First-principles data

* Si-O bond breaking by H3PO4(aq) plus H3O⁺(aq) in SiO2 modeled as a Si(OSiH3)3-OSiH3 cluster, associative reaction path, 1 M etchant as a preformed complex, 3 added explicit waters: ωB97M-V/C-PCM//B3LYP-D4 (remark: this method missed its lab check) Gibbs energy of the reactant complex relative to the separated reactants (25 °C) 50.0 kJ/mol, Gibbs energy of the first transition state relative to the separated reactants (Si-O forms and 2 H transfers, 25 °C) 84.2 kJ/mol, Gibbs energy of the intermediate relative to the separated reactants (adduct, 25 °C) 68.8 kJ/mol, Gibbs energy of the second transition state relative to the separated reactants (Si-O breaks, 25 °C) 92.4 kJ/mol, Gibbs energy of the product complex relative to the separated reactants (25 °C) 54.4 kJ/mol
* Si–O bond cleavage in SiF3-OTi(OH)3 (titanium silicate cluster model) by HF in aqueous solution, 3 additional explicit water molecules, 1 M etchant, associative mechanism: ωB97M-V/C-PCM//B3LYP-D4 (remark: this method missed its lab check; includes the metal's uptake of water; the metal may hold too few waters; forms with a further bridge, which can be much lower, were left out) Gibbs energy of the reactant complex relative to the separated reactants (25 °C) 12.1 kJ/mol, Gibbs energy of the first transition state relative to the separated reactants (Si-F forms, 25 °C) 13.5 kJ/mol, Gibbs energy of the first intermediate relative to the separated reactants (adduct, 25 °C) -21.0 kJ/mol, Gibbs energy of the second transition state relative to the separated reactants (2 H transfers, 25 °C) 34.9 kJ/mol, Gibbs energy of the second intermediate relative to the separated reactants (adduct, 25 °C) 7.8 kJ/mol, Gibbs energy of the third transition state relative to the separated reactants (Si-O forms, 25 °C) 2.1 kJ/mol
* B-O hydrolysis step in the dissolution of borosilicate glass by liquid water (cluster model B(OH)2-OSi(OH)3), no extra explicit waters, [etchant] = 1 mol/L, direct path with no adduct formed: r2SCAN-D4/SMD//B3LYP-D4 (remark: this method missed its lab check) Gibbs energy of the reactant complex relative to the separated reactants (25 °C) 5.5 kJ/mol, Gibbs energy of the transition state relative to the separated reactants (B-O forms, B-O breaks and H transfer, 25 °C) 133.4 kJ/mol, Gibbs energy of the product complex relative to the separated reactants (25 °C) 3.8 kJ/mol
* reaction of HCl with the indium silicate model compound In(OH)2(H2O)-OSi(OH)3 to break the In–O bond under aqueous conditions, 3 extra explicit H2O, [preassociated etchant] = 1 M, via initial coordination of the entering group to the metal: LC-ωPBE-D3(BJ)/SMD//B3LYP-D4 (remark: this method missed its lab check; includes the metal's uptake of water; the metal may hold too few waters; forms with a further bridge, which can be much lower, were left out) Gibbs energy of the reactant complex relative to the separated reactants (25 °C) -71.6 kJ/mol, Gibbs energy of the first transition state relative to the separated reactants (In-Cl forms, 25 °C) -49.4 kJ/mol, Gibbs energy of the first intermediate relative to the separated reactants (with the bond whole and a new group other than water on the metal, 25 °C) -83.1 kJ/mol, Gibbs energy of the second transition state relative to the separated reactants (2 H transfers, 25 °C) -61.6 kJ/mol, Gibbs energy of the second intermediate relative to the separated reactants (with the bond whole and a new group other than water on the metal, 25 °C) -69.3 kJ/mol, Gibbs energy of the third transition state relative to the separated reactants (In-O breaks, 25 °C) -54.3 kJ/mol
* the aqueous cleavage of the Ga-O bond of GaF2(H2O)-OGa(OH)2(H2O) (a cluster model of Ga2O3) by HCl, 3 further explicit waters, etchant at 1 mol/L, its parts already together, a path on which the metal first binds the new group: LC-ωPBE-D3(BJ)/SMD//B3LYP-D4 (remark: this method missed its lab check; includes the metal's uptake of water; the metal may hold too few waters; forms with a further bridge, which can be much lower, were left out) Gibbs energy of the reactant complex relative to the separated reactants (25 °C) -42.1 kJ/mol, Gibbs energy of the first transition state relative to the separated reactants (Ga-Cl forms, 25 °C) -10.9 kJ/mol, Gibbs energy of the second transition state relative to the separated reactants (Ga-O breaks, 25 °C) -15.4 kJ/mol
* acidic hydrolytic cleavage of the Ge-Ge linkage in the Ge cluster model Ge(OH)3-GeH3 with aqueous H3O⁺, 3 additional explicit water molecules, 1 M etchant, associative mechanism: ωB97M-V/SMD//B3LYP-D4 (remark: this method missed its lab check; probably too high, as the hydronium must stay beside the bond) Gibbs energy of the reactant complex relative to the separated reactants (25 °C) 22.0 kJ/mol, Gibbs energy of the first transition state relative to the separated reactants (Ge-O forms and H transfer, 25 °C) 42.4 kJ/mol, Gibbs energy of the first intermediate relative to the separated reactants (adduct, 25 °C) 41.3 kJ/mol, Gibbs energy of the second transition state relative to the separated reactants (Ge-Ge breaks and 2 H transfers, 25 °C) 208.1 kJ/mol, Gibbs energy of the second intermediate relative to the separated reactants (with the bond broken and a new group on the center, 25 °C) 207.6 kJ/mol, Gibbs energy of the product complex relative to the separated reactants (25 °C) 41.0 kJ/mol
* ring opening of SiH2(SiH2)4 (an amorphous Si cluster model) by OH⁻ in aqueous solution at the Si-Si bond of SiH2-SiH2, 3 additional explicit water molecules, 1 M etchant, associative mechanism: r2SCAN-D4/SMD//B3LYP-D4 (remark: this method missed its lab check) Gibbs energy of the reactant complex relative to the separated reactants (25 °C) 29.6 kJ/mol, Gibbs energy of the first transition state relative to the separated reactants (Si-O forms, 25 °C) 44.8 kJ/mol, Gibbs energy of the first intermediate relative to the separated reactants (adduct, 25 °C) 27.4 kJ/mol, Gibbs energy of the second transition state relative to the separated reactants (Si-Si breaks, 25 °C) 54.2 kJ/mol, Gibbs energy of the second intermediate relative to the separated reactants (with the bond broken and a new group on the center, 25 °C) 14.5 kJ/mol, Gibbs energy of the third transition state relative to the separated reactants (H transfer, 25 °C) 14.9 kJ/mol
* hydrolytic cleavage of the aluminum–nitrogen bond of the AlN model compound Al(OH)2(H2O)-NH2 by H2O in an aqueous medium, pure-water hydrolysis, 3 explicit water molecules added: r2SCAN-D4/SMD//B3LYP-D4 (remark: this method missed its lab check; includes the metal's uptake of water; the metal may hold too few waters) Gibbs energy of the reactant complex relative to the separated reactants (25 °C) -1.1 kJ/mol, Gibbs energy of the transition state relative to the separated reactants (Al-N breaks, 25 °C) 26.2 kJ/mol, Gibbs energy of the product complex relative to the separated reactants (25 °C) -17.3 kJ/mol
* Cd(OH)(H2O)2-SeH + H2O2 reaction in water (Cd–Se bond oxidation, cluster model of CdSe), microsolvated by 3 additional H2O, c(etchant) = 1 mol/L, oxidation in multiple steps: ωB97M-V/C-PCM//B3LYP-D4 (remark: this method missed its lab check; includes the metal's uptake of water; the metal may hold too few waters) Gibbs energy of the reactant complex relative to the separated reactants (25 °C) -23.8 kJ/mol, Gibbs energy of the first transition state relative to the separated reactants (Cd-O forms and 2 H transfers, 25 °C) 3.8 kJ/mol, Gibbs energy of the intermediate relative to the separated reactants (with the bond whole and a new group other than water on the metal, 25 °C) -18.8 kJ/mol, Gibbs energy of the product complex relative to the separated reactants (25 °C) -149.5 kJ/mol
* reaction of H3PO4 with TaO(OH)2–OTaO(OH)2 (model compound for Ta2O5) that cleaves the Ta–O linkage in aqueous solution, pathway with the entering group first bound to the metal, at 1 M etchant with 4 more explicit waters: r2SCAN-D4/SMD//B3LYP-D4 (remark: this method missed its lab check; includes the metal's uptake of water; the metal may hold too few waters; forms with a further bridge, which can be much lower, were left out) Gibbs energy of the reactant complex relative to the separated reactants (25 °C) -112.6 kJ/mol, Gibbs energy of the first transition state relative to the separated reactants (Ta-O forms, 25 °C) -75.2 kJ/mol, Gibbs energy of the first intermediate relative to the separated reactants (with the bond whole and a new group other than water on the metal, 25 °C) -123.3 kJ/mol, Gibbs energy of the second transition state relative to the separated reactants (Ta-O forms, 25 °C) -90.2 kJ/mol, Gibbs energy of the second intermediate relative to the separated reactants (with the bond whole and a new group other than water on the metal, 25 °C) -111.3 kJ/mol, Gibbs energy of the third transition state relative to the separated reactants (H transfer, 25 °C) -87.0 kJ/mol
* the aqueous cleavage of the Hf-O bond of HfF3-OSi(OH)3 (a cluster model of a silicate of Hf) by HF with H3O⁺, 3 further explicit waters, etchant at 1 mol/L, its parts already together, a path on which the metal first binds the new group: PBE0-D3(BJ)/SMD//B3LYP-D4 (remark: this method missed its lab check; includes the metal's uptake of water; the metal may hold too few waters; forms with a further bridge, which can be much lower, were left out) Gibbs energy of the reactant complex relative to the separated reactants (25 °C) -50.9 kJ/mol, Gibbs energy of the first transition state relative to the separated reactants (Hf-F forms and H transfer, 25 °C) -3.4 kJ/mol, Gibbs energy of the intermediate relative to the separated reactants (with the bond whole and a new group other than water on the metal, 25 °C) -60.6 kJ/mol, Gibbs energy of the second transition state relative to the separated reactants (Hf-O breaks, 25 °C) -41.2 kJ/mol, Gibbs energy of the product complex relative to the separated reactants (25 °C) -68.8 kJ/mol
* cleavage of the Si–Br bond in the Si(SiH3)3–Br cluster model of halogen-etched silicon by HF2⁻ in aqueous solution, 6 additional explicit water molecules, 1 M etchant, associative mechanism: r2SCAN-D4/SMD//B3LYP-D4 (remark: this method missed its lab check) Gibbs energy of the reactant complex relative to the separated reactants (25 °C) 24.3 kJ/mol, Gibbs energy of the first transition state relative to the separated reactants (Si-F forms, 25 °C) 27.8 kJ/mol, Gibbs energy of the intermediate relative to the separated reactants (adduct, 25 °C) -2.6 kJ/mol, Gibbs energy of the product complex relative to the separated reactants (25 °C) -1.9 kJ/mol
* the aqueous cleavage of the Hf-N bond of HfF3-NHHf(OH)3 (a cluster model of the oxidised surface of a nitride of Hf) by F⁻, 3 further explicit waters, etchant at 1 mol/L, a path on which the metal first binds the new group: r2SCAN-D4/SMD//B3LYP-D4 (remark: this method missed its lab check; includes the metal's uptake of water; the metal may hold too few waters; forms with a further bridge, which can be much lower, were left out) Gibbs energy of the reactant complex relative to the separated reactants (25 °C) -162.8 kJ/mol, Gibbs energy of the first transition state relative to the separated reactants (Hf-F forms, 25 °C) -148.0 kJ/mol, Gibbs energy of the intermediate relative to the separated reactants (with the bond whole and a new group other than water on the metal, 25 °C) -229.7 kJ/mol, Gibbs energy of the second transition state relative to the separated reactants (Hf-N breaks, 25 °C) -142.1 kJ/mol, Gibbs energy of the product complex relative to the separated reactants (25 °C) -256.2 kJ/mol
* H2O2(aq) oxidation of the Si–C bond of the SiC or SiCO cluster model SiF3–CH2SiH3, microsolvated by 3 additional H2O, c(etchant) = 1 mol/L, oxidation in multiple steps: LC-ωPBE-D3(BJ)/SMD//B3LYP-D4 (remark: this method missed its lab check) Gibbs energy of the reactant complex relative to the separated reactants (25 °C) 34.6 kJ/mol, Gibbs energy of the intermediate relative to the separated reactants (adduct, 25 °C) 50.7 kJ/mol, Gibbs energy of the second transition state relative to the separated reactants (Si-O forms, C-O forms, Si-C breaks, O-O breaks and H transfer, 25 °C) 154.3 kJ/mol, Gibbs energy of the product complex relative to the separated reactants (25 °C) -283.7 kJ/mol
* the aqueous cleavage of the Si-C bond of Si(OH)2-CH2 in the ring Si(OH)2CH2(SiH2CH2)2 (a cluster model of SiC or SiCO) by HF2⁻, 3 further explicit waters, etchant at 1 mol/L, associative path: ωB97M-V/SMD//B3LYP-D4 (remark: this method missed its lab check) Gibbs energy of the reactant complex relative to the separated reactants (25 °C) 16.2 kJ/mol, Gibbs energy of the first transition state relative to the separated reactants (Si-F forms, 25 °C) 76.3 kJ/mol, Gibbs energy of the intermediate relative to the separated reactants (adduct, 25 °C) 54.9 kJ/mol, Gibbs energy of the second transition state relative to the separated reactants (Si-C breaks and 3 H transfers, 25 °C) 153.0 kJ/mol, Gibbs energy of the product complex relative to the separated reactants (25 °C) -77.2 kJ/mol
* aqueous cleavage of the Si-H bond of Si-H on the dimer of a nine-atom cage cut from Si(100) and capped with H (a cluster model of silicon) by F⁻ with NH4⁺, associative reaction path, 1 M etchant as a preformed complex, 3 added explicit waters: r2SCAN-D4/SMD//B3LYP-D4 (remark: this method missed its lab check) Gibbs energy of the reactant complex relative to the separated reactants (25 °C) 28.1 kJ/mol, Gibbs energy of the first transition state relative to the separated reactants (Si-F forms, 25 °C) 72.0 kJ/mol, Gibbs energy of the intermediate relative to the separated reactants (adduct, 25 °C) 61.6 kJ/mol, Gibbs energy of the second transition state relative to the separated reactants (Si-H breaks and H transfer, 25 °C) 111.5 kJ/mol, Gibbs energy of the product complex relative to the separated reactants (25 °C) -7.7 kJ/mol
* Si-Ge bond breaking by HF(aq) plus H3O⁺(aq) in SiGe modeled as a SiH3-GeH3 cluster, direct mechanism with no adduct intermediate, 3 additional explicit waters, preformed etchant complex at 1 mol/L: ωB97M-V/SMD//B3LYP-D4 (remark: this method missed its lab check) Gibbs energy of the reactant complex relative to the separated reactants (25 °C) 29.6 kJ/mol, Gibbs energy of the transition state relative to the separated reactants (Si-F forms, Si-Ge breaks and 3 H transfers, 25 °C) 118.6 kJ/mol, Gibbs energy of the product complex relative to the separated reactants (25 °C) -57.6 kJ/mol
* hydrolysis of the silicon-oxygen (Si-O) bond of the SiO2 model cluster SiF3-OSiH3 in water, promoted by ethanoic acid, 3 additional explicit water molecules, 1 M etchant, associative mechanism: PBE0-D3(BJ)/SMD//B3LYP-D4 (remark: this method missed its lab check) Gibbs energy of the reactant complex relative to the separated reactants (25 °C) 27.4 kJ/mol, Gibbs energy of the first intermediate relative to the separated reactants (adduct, 25 °C) 13.9 kJ/mol, Gibbs energy of the second transition state relative to the separated reactants (Si-O forms, 25 °C) 32.9 kJ/mol, Gibbs energy of the second intermediate relative to the separated reactants (adduct, 25 °C) 13.0 kJ/mol, Gibbs energy of the third transition state relative to the separated reactants (2 H transfers, 25 °C) 24.7 kJ/mol, Gibbs energy of the third intermediate relative to the separated reactants (adduct, 25 °C) 25.7 kJ/mol
* Si-H bond oxidation by HO2⁻ in water (Si cluster model Si(SiH3)3-H), 1 extra explicit H2O, etchant concentration 1 mol/L, multi-step oxidative route: LC-ωPBE-D3(BJ)/SMD//B3LYP-D4 (remark: this method missed its lab check; with so few waters the separated reactants lie too high, so the etchant seems too reactive) Gibbs energy of the reactant complex relative to the separated reactants (25 °C) 35.0 kJ/mol, Gibbs energy of the intermediate relative to the separated reactants (adduct, 25 °C) 22.9 kJ/mol, Gibbs energy of the second transition state relative to the separated reactants (H-O forms, Si-H breaks and O-O breaks, 25 °C) 112.8 kJ/mol, Gibbs energy of the product complex relative to the separated reactants (25 °C) -405.4 kJ/mol
* H3PO4-induced breaking of the Si–O bond of Si(OH)–O on a corner of the cage Si4O6, other corners H-terminated, in aqueous solution, as a SiO2 model, 3 additional explicit water molecules, 1 M etchant, associative mechanism: PBE0-D3(BJ)/SMD//B3LYP-D4 (remark: this method missed its lab check) Gibbs energy of the reactant complex relative to the separated reactants (25 °C) 8.9 kJ/mol, Gibbs energy of the first transition state relative to the separated reactants (Si-O forms, 25 °C) 37.4 kJ/mol, Gibbs energy of the intermediate relative to the separated reactants (adduct, 25 °C) 27.0 kJ/mol, Gibbs energy of the second transition state relative to the separated reactants (Si-O breaks and H transfer, 25 °C) 48.5 kJ/mol, Gibbs energy of the product complex relative to the separated reactants (25 °C) -57.1 kJ/mol
* the aqueous cleavage of the Si-O bond of Si(OH)3-OSi(OH)3 (a cluster model of SiO2) by H3PO4, no further explicit waters, etchant at 1 mol/L, associative path: ωB97M-V/SMD//B3LYP-D4 (remark: this method missed its lab check) Gibbs energy of the reactant complex relative to the separated reactants (25 °C) -3.7 kJ/mol, Gibbs energy of the first transition state relative to the separated reactants (Si-O forms and H transfer, 25 °C) 76.0 kJ/mol, Gibbs energy of the intermediate relative to the separated reactants (adduct, 25 °C) 66.4 kJ/mol, Gibbs energy of the product complex relative to the separated reactants (25 °C) 20.5 kJ/mol
* Si-O bond breaking by F⁻(aq) in a cluster model of hydrogen silsesquioxane (SiH2(OSiH3)-OSiH3), 3 additional explicit water molecules, 1 M etchant, associative mechanism: LC-ωPBE-D3(BJ)/SMD//B3LYP-D4 (remark: this method missed its lab check) Gibbs energy of the reactant complex relative to the separated reactants (25 °C) 31.7 kJ/mol, Gibbs energy of the intermediate relative to the separated reactants (adduct, 25 °C) 30.1 kJ/mol, Gibbs energy of the product complex relative to the separated reactants (25 °C) 39.9 kJ/mol
* cleavage of the Si–N bond of the silicon nitride cluster model Si(OH)3-NHSiH3 by HF in aqueous solution, 1 M etchant, no further explicit water, associative path: ωB97M-V/C-PCM//B3LYP-D4 (remark: this method missed its lab check) Gibbs energy of the reactant complex relative to the separated reactants (25 °C) 3.9 kJ/mol, Gibbs energy of the first transition state relative to the separated reactants (Si-F forms and H transfer, 25 °C) 53.7 kJ/mol, Gibbs energy of the intermediate relative to the separated reactants (adduct, 25 °C) -38.5 kJ/mol, Gibbs energy of the second transition state relative to the separated reactants (Si-N breaks, 25 °C) -30.3 kJ/mol, Gibbs energy of the product complex relative to the separated reactants (25 °C) -58.3 kJ/mol
* cleavage of the Si–O bond in the cluster model Si(NH2)3–OSiH3 of silicon oxynitride by HF2⁻ and NH4⁺ in water, associative reaction path, 1 M etchant as a preformed complex, 3 added explicit waters: PBE0-D3(BJ)/SMD//B3LYP-D4 (remark: this method missed its lab check) Gibbs energy of the reactant complex relative to the separated reactants (25 °C) 10.1 kJ/mol, Gibbs energy of the first transition state relative to the separated reactants (Si-F forms, 25 °C) 21.4 kJ/mol, Gibbs energy of the first intermediate relative to the separated reactants (adduct, 25 °C) -36.0 kJ/mol, Gibbs energy of the second transition state relative to the separated reactants (H transfer, 25 °C) -26.5 kJ/mol, Gibbs energy of the second intermediate relative to the separated reactants (adduct, 25 °C) -27.3 kJ/mol, Gibbs energy of the third transition state relative to the separated reactants (Si-O forms and H transfer, 25 °C) 11.1 kJ/mol
* reaction of H3PO4 with SiF3–NHBH2 (model compound for SiBN) that cleaves the Si–N linkage in aqueous solution, 3 additional explicit water molecules, 1 M etchant, associative mechanism: LC-ωPBE-D3(BJ)/SMD//B3LYP-D4 (remark: this method missed its lab check) Gibbs energy of the reactant complex relative to the separated reactants (25 °C) 30.1 kJ/mol, Gibbs energy of the first transition state relative to the separated reactants (Si-O forms, 25 °C) 34.0 kJ/mol, Gibbs energy of the first intermediate relative to the separated reactants (adduct, 25 °C) 8.8 kJ/mol, Gibbs energy of the second transition state relative to the separated reactants (H transfer, 25 °C) 56.5 kJ/mol, Gibbs energy of the second intermediate relative to the separated reactants (adduct, 25 °C) 29.2 kJ/mol, Gibbs energy of the product complex relative to the separated reactants (25 °C) -23.5 kJ/mol
* the aqueous cleavage of the Si-O bond of Si(CH3)2-O in the ring Si(CH3)2O(SiH2O)3 (a cluster model of a low-k organosilicate) by water (helped by H3PO4), 3 further explicit waters, etchant at 1 mol/L, direct path with no adduct: PBE0-D3(BJ)/SMD//B3LYP-D4 (remark: this method missed its lab check) Gibbs energy of the reactant complex relative to the separated reactants (25 °C) 19.3 kJ/mol, Gibbs energy of the transition state relative to the separated reactants (Si-O forms, Si-O breaks and 2 H transfers, 25 °C) 104.3 kJ/mol, Gibbs energy of the product complex relative to the separated reactants (25 °C) 25.5 kJ/mol
* aqueous cleavage of the Si-H bond of Si-H on the dimer of a nine-atom cage cut from Si(100) and capped with H (a cluster model of silicon) by OH⁻ with N(CH3)4⁺, associative reaction path, 1 M etchant as a preformed complex, 3 added explicit waters: LC-ωPBE-D3(BJ)/SMD//B3LYP-D4 (remark: this method missed its lab check) Gibbs energy of the reactant complex relative to the separated reactants (25 °C) 20.1 kJ/mol, Gibbs energy of the first transition state relative to the separated reactants (Si-O forms, 25 °C) 50.4 kJ/mol, Gibbs energy of the intermediate relative to the separated reactants (adduct, 25 °C) 31.3 kJ/mol, Gibbs energy of the second transition state relative to the separated reactants (Si-H breaks and H transfer, 25 °C) 70.7 kJ/mol, Gibbs energy of the product complex relative to the separated reactants (25 °C) -59.1 kJ/mol
* aqueous cleavage of the Si-Ge bond of SiH2-Ge on an edge of a ten-atom cage cut from silicon and capped with H, as on a (100) face, with Si elsewhere (a cluster model of SiGe) by HF, 3 additional explicit water molecules, 1 M etchant, associative mechanism: r2SCAN-D4/SMD//B3LYP-D4 (remark: this method missed its lab check) Gibbs energy of the reactant complex relative to the separated reactants (25 °C) 27.7 kJ/mol, Gibbs energy of the first transition state relative to the separated reactants (Si-F forms and H transfer, 25 °C) 74.7 kJ/mol, Gibbs energy of the first intermediate relative to the separated reactants (adduct, 25 °C) 68.6 kJ/mol, Gibbs energy of the second intermediate relative to the separated reactants (with the bond broken and a new group on the center, 25 °C) 77.5 kJ/mol, Gibbs energy of the third transition state relative to the separated reactants (2 H transfers, 25 °C) 72.3 kJ/mol, Gibbs energy of the product complex relative to the separated reactants (25 °C) -6.4 kJ/mol
* F⁻-induced Ge–Si bond scission in the SiGe model cluster GeH2(SiH3)-SiH3 in water, adduct-free direct pathway, 1 M etchant, 4 added explicit waters: ωB97M-V/SMD//B3LYP-D4 (remark: this method missed its lab check) Gibbs energy of the reactant complex relative to the separated reactants (25 °C) 21.3 kJ/mol, Gibbs energy of the first transition state relative to the separated reactants (Ge-F forms, Ge-O forms and Ge-Si breaks, 25 °C) 165.0 kJ/mol, Gibbs energy of the intermediate relative to the separated reactants (with the bond broken and a new group on the center, 25 °C) 159.1 kJ/mol, Gibbs energy of the second transition state relative to the separated reactants (Ge-F breaks and H transfer, 25 °C) 166.7 kJ/mol, Gibbs energy of the product complex relative to the separated reactants (25 °C) 34.1 kJ/mol
* the aqueous cleavage of the In-O bond of In(OH)2(H2O)-OSn(OH)3 (a cluster model of an oxide of In, Ga, Zn or Sn, such as IGZO or ITO) by oxalic acid, 3 further explicit waters, etchant at 1 mol/L, a path on which the metal first binds the new group: PBE0-D3(BJ)/SMD//B3LYP-D4 (remark: this method missed its lab check; includes the metal's uptake of water; the metal may hold too few waters; forms with a further bridge, which can be much lower, were left out) Gibbs energy of the reactant complex relative to the separated reactants (25 °C) -46.5 kJ/mol, Gibbs energy of the first transition state relative to the separated reactants (In-O forms, 25 °C) -18.4 kJ/mol, Gibbs energy of the first intermediate relative to the separated reactants (with the bond whole and a new group other than water on the metal, 25 °C) -109.3 kJ/mol, Gibbs energy of the second intermediate relative to the separated reactants (with the bond whole and a new group other than water on the metal, 25 °C) -139.2 kJ/mol, Gibbs energy of the product complex relative to the separated reactants (25 °C) -43.5 kJ/mol
* aqueous oxidation of the Ge-Ge bond of GeH-Ge at a corner of a ten-atom cage cut from germanium and capped with H, as on a (111) face (a cluster model of germanium) by HO2⁻, microsolvated by 3 additional H2O, c(etchant) = 1 mol/L, oxidation in multiple steps: r2SCAN-D4/SMD//B3LYP-D4 (remark: this method missed its lab check) Gibbs energy of the reactant complex relative to the separated reactants (25 °C) 18.5 kJ/mol, Gibbs energy of the intermediate relative to the separated reactants (with the bond whole, 25 °C) 86.5 kJ/mol, Gibbs energy of the second transition state relative to the separated reactants (Ge-O forms, Ge-Ge breaks, O-O breaks and H transfer, 25 °C) 80.7 kJ/mol, Gibbs energy of the product complex relative to the separated reactants (25 °C) -288.8 kJ/mol
* reaction of HBr with Al(OH)2(H2O)–PH2 (model compound for AlP) that cleaves the Al–P linkage in aqueous solution, 3 extra explicit H2O, [preassociated etchant] = 1 M, via initial coordination of the entering group to the metal: r2SCAN-D4/SMD//B3LYP-D4 (remark: this method missed its lab check; includes the metal's uptake of water; the metal may hold too few waters) Gibbs energy of the reactant complex relative to the separated reactants (25 °C) -26.8 kJ/mol, Gibbs energy of the first transition state relative to the separated reactants (H transfer, 25 °C) 1.8 kJ/mol, Gibbs energy of the first intermediate relative to the separated reactants (with the bond whole and no new group other than water on the metal, 25 °C) -77.7 kJ/mol, Gibbs energy of the second transition state relative to the separated reactants (Al-Br forms, 25 °C) -37.2 kJ/mol, Gibbs energy of the second intermediate relative to the separated reactants (with the bond whole and a new group other than water on the metal, 25 °C) -55.1 kJ/mol, Gibbs energy of the product complex relative to the separated reactants (25 °C) -86.2 kJ/mol